First-principles data

BEEF-vdW on rescaled rev-vdW-DF2 geometries gives the NiSi(010) slab with one Cl atom substituted at the Ni site 3.3 Å below its Ni/Si-terminated surface (axes b < a < c) (remark: the same calculation in rev-vdW-DF2 missed its lab check on pure metals; metastable, as a structure with a displaced host atom lies lower) a ΔE_sub for μ(Cl) = E(HCl gas) − ½ E(H2 gas) and μ(Ni) = E(FM solid Ni) of 5.11 eV and a solute segregation energy (zero at the corresponding site 5.0 Å deep, negative where this site is more stable) of -0.28 eV. r2SCAN+rVV10 on rescaled rev-vdW-DF2 geometries gives As-substituted Rh(111) (one host atom replaced in the top layer) (remark: the same calculation in rev-vdW-DF2 missed its lab check on pure metals; the slab may have a lower magnetic state) a substitution energy of As for Rh (As referenced to gas-phase AsH3 minus 3/2 H2, Rh to solid Rh) of -2.20 eV and a solute segregation energy (zero at the corresponding site 4.3 Å deep, negative where this site is more stable) of -1.54 eV. RPBE on rescaled rev-vdW-DF2 geometries gives Pt_Si defect 0.5 Å beneath the Si/Ti-terminated (131) surface of C54 TiSi2 (axes a < b < c) (remark: the same calculation in rev-vdW-DF2 missed its lab check on pure metals) a ΔE_sub (Pt from Pt(s), Si to Si(s)) of -0.59 eV and a solute segregation energy (zero at the corresponding site 4.6 Å deep, negative where this site is more stable) of -1.27 eV. rev-vdW-DF2 predicts that substitutional N at a top-layer Si site of the Si-terminated tetragonal WSi2(112) surface (N relaxes off the site) (remark: this method missed its lab check on pure metals) has a substitution energy of N for Si (N referenced to gas-phase NH3 minus 3/2 H2, Si to solid Si) of 1.25 eV and a solute segregation energy (zero at the corresponding site 4.4 Å deep, negative where this site is more stable) of -2.67 eV. r2SCAN+rVV10 on rescaled rev-vdW-DF2 geometries predicts that N_Ru in RuAl(110) (Al/Ru-terminated, site depth 2.1 Å) (N relaxes off the site) (remark: the same calculation in rev-vdW-DF2 missed its lab check on pure metals; the slab may have a lower magnetic state) has a substitution energy of N for Ru (N referenced to gas-phase NH3 minus 3/2 H2, Ru to solid Ru) of 2.44 eV and a solute segregation energy (zero at the corresponding site 4.2 Å deep, negative where this site is more stable) of -0.50 eV. r2SCAN meta-GGA gives substitutional Al on the Ti site in amorphous Ti42C17N41 (mean over sites) (remark: not checked against measurements; a learned potential made the glass) a substitution energy with bulk Al and bulk Ti as reference states of 1.64 eV. rev-vdW-DF2 predicts that Ta in place of one Si atom 0.6 Å below the Si-terminated hexagonal MoSi2(10-11) surface (remark: this method missed its lab check on pure metals) has a ΔE_sub (Ta from Ta(s), Si to Si(s)) of 1.08 eV and a solute segregation energy (zero at the corresponding site 4.5 Å deep, negative where this site is more stable) of -0.61 eV. RPBE on rescaled rev-vdW-DF2 geometries predicts that Cu in place of one Ir atom 4.4 Å below the Al/Ir-terminated IrAl(110) surface (remark: the same calculation in rev-vdW-DF2 missed its lab check on pure metals) has a ΔE_sub (Cu from Cu(s), Ir to Ir(s)) of 1.47 eV. BEEF-vdW on rescaled rev-vdW-DF2 geometries gives Si in place of one Ir atom 0.7 Å below the stepped Ir(211) surface (remark: the same calculation in rev-vdW-DF2 missed its lab check on pure metals) a ΔE_sub (Si from Si(s), Ir to Ir(s)) of -1.38 eV and a solute segregation energy (zero at the corresponding site 4.6 Å deep, negative where this site is more stable) of -1.14 eV. BEEF-vdW on rescaled rev-vdW-DF2 geometries predicts that Mg in place of one Mo atom 4.6 Å below the Mo(100) surface (remark: the same calculation in rev-vdW-DF2 missed its lab check on pure metals; run without spin, though it may be magnetic) has a ΔE_sub (Mg from Mg(s), Mo to Mo(s)) of 1.24 eV. rev-vdW-DF2 predicts that C_Sc in Al3Sc(111) (Al/Sc-terminated, site depth 0.2 Å) (C relaxes off the site) (remark: this method missed its lab check on pure metals; metastable, as a structure with a displaced host atom lies lower) has a formation energy of substitutional C at the Sc site with respect to CH4(g) − 2 H2(g) and Sc(s) of 4.02 eV and a solute segregation energy (zero at the corresponding site 4.9 Å deep, negative where this site is more stable) of -0.49 eV. rev-vdW-DF2 predicts that N in place of one Si atom in the top plane of the Si-terminated ZrSi2(021) surface (axes c < a < b, N relaxes off the site) (remark: this method missed its lab check on pure metals) has a substitution energy of N for Si (N referenced to gas-phase NH3 minus 3/2 H2, Si to solid Si) of 0.31 eV and a solute segregation energy (zero at the corresponding site 5.6 Å deep, negative where this site is more stable) of -1.94 eV. r2SCAN+rVV10 on rescaled rev-vdW-DF2 geometries gives As-doped Cu(110) (one substitutional dopant, site 1.2 Å below the surface) (As relaxes off the site) (remark: the same calculation in rev-vdW-DF2 missed its lab check on pure metals) a substitution energy of As for Cu (As referenced to gas-phase AsH3 minus 3/2 H2, Cu to solid Cu) of -1.14 eV and a solute segregation energy (zero at the corresponding site 3.7 Å deep, negative where this site is more stable) of -0.82 eV. rev-vdW-DF2 predicts that Sb_Ni in NiSi2(111) (Si-terminated, site depth 3.8 Å) (remark: this method missed its lab check on pure metals; metastable, as a structure with a displaced host atom lies lower) has an energy to replace one nickel atom with antimony, referred to gaseous SbH3 less 3/2 H2 and to ferromagnetic solid nickel of 3.74 eV. rev-vdW-DF2 gives Br in place of one Si atom 4.2 Å below the Si-terminated TaSi2(10-12) surface (remark: this method missed its lab check on pure metals) a reaction energy for substituting Br for Si, consuming HBr(g) and yielding ½ H2(g) and Si(s) of 3.23 eV. rev-vdW-DF2 gives Si_Ni in FM Ni(111) (site depth 2.0 Å) (remark: this method missed its lab check on pure metals) a ΔE for host + Si(s) → host with Si replacing one Ni + Ni(s, ferromagnetic) of -1.61 eV and a solute segregation energy (zero at the corresponding site 4.0 Å deep, negative where this site is more stable) of -0.06 eV. BEEF-vdW on rescaled rev-vdW-DF2 geometries predicts that Hf_Ni in NiAl(110) (Al/Ni-terminated, site depth 2.1 Å) (remark: the same calculation in rev-vdW-DF2 missed its lab check on pure metals) has a ΔE for host + Hf(s) → host with Hf replacing one Ni + Ni(s, ferromagnetic) of 1.94 eV and a solute segregation energy (zero at the corresponding site 4.2 Å deep, negative where this site is more stable) of -0.48 eV. rev-vdW-DF2 gives Si in place of one Ti atom 5.1 Å below the Si/Ti-terminated Ti5Si3(0001) surface (Si relaxes off the site) (remark: this method missed its lab check on pure metals) a ΔE_sub (Si from Si(s), Ti to Ti(s)) of 2.17 eV. r2SCAN+rVV10 on rescaled rev-vdW-DF2 geometries gives As_Si in ScSi(010) (Sc-terminated, site depth 5.4 Å) (axes c < a < b) (remark: the same calculation in rev-vdW-DF2 missed its lab check on pure metals) a substitution energy of As for Si (As referenced to gas-phase AsH3 minus 3/2 H2, Si to solid Si) of -1.04 eV. r2SCAN+rVV10 on rescaled rev-vdW-DF2 geometries gives O in place of one Ti atom 4.2 Å below the Al-terminated γ-TiAl(110) surface (indices of the four-atom cell, O relaxes off the site) (remark: the same calculation in rev-vdW-DF2 missed its lab check on pure metals; the slab may have a lower magnetic state) an E_sub (O from H2O(g) − H2(g), Ti to Ti(s)) of 0.20 eV. r2SCAN+rVV10 on rescaled rev-vdW-DF2 geometries predicts that Al in place of one N atom 2.4 Å below the N-terminated ε-TaN(10-11) surface (remark: the same calculation in rev-vdW-DF2 missed its lab check on pure metals; metastable, as a structure with a displaced host atom lies lower) has a substitution energy (Al taken from solid Al, N returned to gaseous NH3 minus 3/2 H2) of 7.03 eV and a solute segregation energy (zero at the corresponding site 4.8 Å deep, negative where this site is more stable) of -1.49 eV. RPBE on rescaled rev-vdW-DF2 geometries gives tungsten replacing one aluminum atom in the outermost layer of the (110) surface of RhAl terminated by aluminum and rhodium (remark: the same calculation in rev-vdW-DF2 missed its lab check on pure metals) a ΔE_sub (W from W(s), Al to Al(s)) of 2.95 eV and a solute segregation energy (zero at the corresponding site 4.3 Å deep, negative where this site is more stable) of -0.29 eV. r2SCAN+rVV10 on rescaled rev-vdW-DF2 geometries gives B-doped Ru(10-11) (one substitutional dopant, site 0.3 Å below the surface) (remark: the same calculation in rev-vdW-DF2 missed its lab check on pure metals) a substitution energy of B for Ru (B referenced to gas-phase BH3 minus 3/2 H2, Ru to solid Ru) of -0.69 eV and a solute segregation energy (zero at the corresponding site 4.4 Å deep, negative where this site is more stable) of -1.66 eV. r2SCAN+rVV10 on rescaled rev-vdW-DF2 geometries gives one O atom filling a single Al vacancy in the top atomic layer of the Al-terminated (110) facet of Al3Ti (O relaxes off the site) (remark: the same calculation in rev-vdW-DF2 missed its lab check on pure metals) an E_sub (O from H2O(g) − H2(g), Al to Al(s)) of -0.37 eV and a solute segregation energy (zero at the corresponding site 5.4 Å deep, negative where this site is more stable) of -2.01 eV. BEEF-vdW on rescaled rev-vdW-DF2 geometries predicts that the Ge_Rh substitutional defect 0.8 Å beneath the Si-terminated MnP-type RhSi(011) surface (axes b < a < c, Ge relaxes off the site) (remark: the same calculation in rev-vdW-DF2 missed its lab check on pure metals; metastable, as the impurity lies lower away from the site) has a ΔE_sub (Ge from Ge(s), Rh to Rh(s)) of 1.89 eV. rev-vdW-DF2 gives one P-for-Si substitution 3.2 Å deep in Mo3Si(110) with Si termination (remark: this method missed its lab check on pure metals) a substitution energy of P for Si (P referenced to gas-phase PH3 minus 3/2 H2, Si to solid Si) of 0.19 eV. RPBE on rescaled rev-vdW-DF2 geometries predicts that As_Nb in NbSi2(10-12) (Si-terminated, site depth 1.2 Å) (As relaxes off the site) (remark: the same calculation in rev-vdW-DF2 missed its lab check on pure metals; metastable, as a structure with a displaced host atom lies lower) has a substitution energy of As for Nb (As referenced to gas-phase AsH3 minus 3/2 H2, Nb to solid Nb) of 2.00 eV. RPBE on rescaled rev-vdW-DF2 geometries gives I-doped Pd(100) (one substitutional dopant, site 3.9 Å below the surface) (remark: the same calculation in rev-vdW-DF2 missed its lab check on pure metals) a reaction energy for substituting I for Pd, consuming HI(g) and yielding ½ H2(g) and Pd(s) of 0.73 eV. RPBE on r2SCAN geometries gives substitutional Zn on the Ta site in amorphous TaN (mean over sites) (remark: not checked against measurements; a learned potential made the glass) a substitution energy with bulk Zn and bulk Ta as reference states of 1.76 eV. RPBE on r2SCAN geometries gives substitutional Ta on the Ti site in amorphous Ti42C17N41 (mean over sites) (remark: not checked against measurements; a learned potential made the glass) a substitution energy with bulk Ta and bulk Ti as reference states of 0.82 eV. RPBE on r2SCAN geometries predicts that Rh on Ta's site in amorphous Ta39Al14N47 (mean over sites) (remark: not checked against measurements; a learned potential made the glass) has a substitution energy with bulk Rh and bulk Ta as reference states of 1.28 eV. RPBE on rescaled rev-vdW-DF2 geometries gives one Rh-for-Si substitution 6.1 Å deep in CoSi2(111) with Si termination (remark: the same calculation in rev-vdW-DF2 missed its lab check on pure metals; the thin clean slab is slightly more stable with its upper planes slid) a ΔE_sub (Rh from Rh(s), Si to Si(s)) of 0.22 eV.